{"compound": "Y2Ni4ZnAs3", "space_group": "P-4m2, no. 115", "system": "neutral Ni monovacancy (site 3 of 3), supercell of 30 atoms", "method": "PBEsol", "density of states within about 0.4 eV of the Fermi energy [states/eV per atom]": 0.585}
{"compound": "Lu8CNO6", "space_group": "Fm-3m", "method": "AM05", "density of states within about 0.4 eV of the Fermi energy [states/eV per atom]": 0.270}
{"compound": "Sc2AuAl3", "space_group": "R-3m", "method": "BEEF-vdW", "density of states within about 0.4 eV of the Fermi energy [states/eV per atom]": 0.733}
{"compound": "LaZr8", "space_group": "I4/mmm", "system": "neutral Zr vacancy (next to 1 La and 11 Zr), 27-atom cell", "method": "PBEsol", "density of states within about 0.4 eV of the Fermi energy [states/eV per atom]": 1.329}
{"compound": "Ba3Pt7Sn2", "space_group": "C2/m, no. 12", "system": "neutral Ba-on-Pt antisite defect (6-fold site), supercell of 36 atoms", "method": "r2SCAN", "density of states within about 0.4 eV of the Fermi energy [states/eV per atom]": 0.409}
{"compound": "Ca2PtSi", "space_group": "R3m, no. 160", "system": "neutral Ca monovacancy (site 1 of 2), supercell of 28 atoms", "method": "PBEsol", "density of states within about 0.4 eV of the Fermi energy [states/eV per atom]": 0.670}
{"compound": "Si7C3Ge4", "space_group": "P1, no. 1", "system": "Si-site Ga (site 6 of 7), 1 of 14 replaced", "method": "HSE06", "density of states within about 0.4 eV of the Fermi energy [states/eV per atom]": 0.060}
{"compound": "FeNi4Zn3", "space_group": "P4/mmm, no. 123", "system": "Ni-site Pt (next to 4 Ni and 8 Zn), 6.25% Pt-doped", "method": "PBEsol", "density of states within about 0.4 eV of the Fermi energy [states/eV per atom]": 0.563, "spin polarization near the Fermi level [%]": -25.56, "net spin magnetic moment per cell [μ_B]": 13.31, "largest atomic spin magnetic moment [μ_B]": 2.632}
{"compound": "Pt2Se3", "space_group": "C2/m, no. 12", "method": "r2SCAN+rVV10", "density of states within about 0.4 eV of the Fermi energy [states/eV per atom]": 0.270}
{"compound": "HfZr2C3", "space_group": "I4/mmm", "method": "HSE06", "density of states within about 0.4 eV of the Fermi energy [states/eV per atom]": 0.102}
{"compound": "V2Pt3S3Se7", "space_group": "Cm, no. 8", "method": "rVV10", "density of states within about 0.4 eV of the Fermi energy [states/eV per atom]": 0.443, "spin polarization near the Fermi level [%]": 46.90, "largest atomic spin magnetic moment [μ_B]": 1.058}
{"compound": "LaYMn4Si4", "space_group": "P4/mmm", "system": "Re substituting for Mn, 1 in 12", "method": "HSE06", "density of states within about 0.4 eV of the Fermi energy [states/eV per atom]": 0.286, "spin polarization near the Fermi level [%]": -14.93, "net spin magnetic moment per cell [μ_B]": 43.69, "largest atomic spin magnetic moment [μ_B]": 4.164}
{"compound": "Pd5AuIn3", "space_group": "P63/mcm, no. 193", "method": "PBEsol", "density of states within about 0.4 eV of the Fermi energy [states/eV per atom]": 0.355}
{"compound": "Ba2Au4ZnGe3", "space_group": "P-4m2, no. 115", "system": "Ge-site Sb (4-fold site), 16.7% Sb-doped", "method": "r2SCAN", "density of states within about 0.4 eV of the Fermi energy [states/eV per atom]": 0.432}
{"compound": "Fe2Pt", "space_group": "Fd-3m, no. 227", "method": "rMS-RPBEl", "density of states within about 0.4 eV of the Fermi energy [states/eV per atom]": 0.590, "spin polarization near the Fermi level [%]": -25.72, "largest atomic spin magnetic moment [μ_B]": 2.759}
{"compound": "Co2Sb3", "space_group": "R-3c, no. 167", "system": "neutral interstitial N atom, supercell of 30 atoms", "method": "HSE06", "remark": "doubtful: the average over energy may be far from the value at the Fermi level itself, and can even change the other way", "density of states within about 0.4 eV of the Fermi energy [states/eV per atom]": 0.427}
{"compound": "ScRuGa", "space_group": "P-62m, no. 189", "system": "neutral Ru-on-Ga antisite defect (next to 3 Ru and 6 Sc), supercell of 27 atoms", "method": "LDA", "density of states within about 0.4 eV of the Fermi energy [states/eV per atom]": 0.627}
{"compound": "TiNb2Si5Ge", "space_group": "C2, no. 5", "method": "optB86b-vdW", "density of states within about 0.4 eV of the Fermi energy [states/eV per atom]": 0.298}
{"compound": "Sr3ScTa2O9", "space_group": "P-3m1, no. 164", "system": "neutral Sc-on-Sr antisite defect (site 1 of 2), supercell of 30 atoms", "method": "PBEsol", "density of states within about 0.4 eV of the Fermi energy [states/eV per atom]": 0.329}
{"compound": "TiIrSi", "space_group": "Pnma, no. 62", "system": "neutral Ir-on-Si antisite defect, supercell of 24 atoms", "method": "v2-sregTM", "density of states within about 0.4 eV of the Fermi energy [states/eV per atom]": 0.614}
{"compound": "MgYPd5P2", "space_group": "P4/mmm, no. 123", "system": "neutral interstitial O atom, supercell of 36 atoms", "method": "HSE06", "density of states within about 0.4 eV of the Fermi energy [states/eV per atom]": 0.203}
{"compound": "La2Ir4RhGe3", "space_group": "P-4m2, no. 115", "system": "neutral La-on-Ir antisite defect (site 3 of 3), supercell of 30 atoms", "method": "SCAN+rVV10", "density of states within about 0.4 eV of the Fermi energy [states/eV per atom]": 0.536}
{"compound": "Ti5ZnAl2", "space_group": "C2/m", "system": "Pb substituting for Al, 1 in 8", "method": "HSE06", "density of states within about 0.4 eV of the Fermi energy [states/eV per atom]": 0.713}
{"compound": "AgCu2Al", "space_group": "P4mm", "method": "BEEF-vdW", "density of states within about 0.4 eV of the Fermi energy [states/eV per atom]": 0.262}
{"compound": "ordered Hf0.5Zr0.25Ti0.25N", "space_group": "P4/mmm, no. 123", "system": "N-site C (next to 4 Hf and 2 Zr), 1 of 16 replaced", "method": "r2SCAN", "density of states within about 0.4 eV of the Fermi energy [states/eV per atom]": 0.375}
{"compound": "Hf2Zr2N3", "space_group": "P-1, no. 2", "system": "neutral Zr monovacancy, supercell of 28 atoms", "method": "r2SCAN+SOC", "density of states within about 0.4 eV of the Fermi energy [states/eV per atom]": 0.332}
{"compound": "Mg2TaPt3", "space_group": "P4/mmm, no. 123", "system": "Mg-site Cd, 1 of 8 replaced", "method": "SCAN+rVV10", "density of states within about 0.4 eV of the Fermi energy [states/eV per atom]": 0.411}
{"compound": "TaRhP", "space_group": "Pnma, no. 62", "system": "P-site As, 1 of 8 replaced", "method": "PBEsol", "density of states within about 0.4 eV of the Fermi energy [states/eV per atom]": 0.560}
{"compound": "VCuZn6", "space_group": "P4/mmm, no. 123", "system": "neutral Zn-on-vanadium antisite defect, supercell of 32 atoms", "method": "HSE12s", "density of states within about 0.4 eV of the Fermi energy [states/eV per atom]": 0.235, "spin polarization near the Fermi level [%]": 3.79, "net spin magnetic moment per cell [μ_B]": 7.482, "largest atomic spin magnetic moment [μ_B]": 2.560}
{"compound": "WRuCu2Al6", "space_group": "Amm2, no. 38", "method": "v2-sregTM", "density of states within about 0.4 eV of the Fermi energy [states/eV per atom]": 0.468}
{"compound": "ordered YPt2Ge1.5Si0.5", "space_group": "P-4m2, no. 115", "system": "neutral Ge monovacancy (4-fold site), supercell of 30 atoms", "method": "r2SCAN+rVV10", "density of states within about 0.4 eV of the Fermi energy [states/eV per atom]": 0.463}
{"compound": "TaMo7N8", "space_group": "Cm, no. 8", "system": "N-site O (site 5 of 6), 1 of 16 replaced", "method": "PBEsol", "density of states within about 0.4 eV of the Fermi energy [states/eV per atom]": 0.401}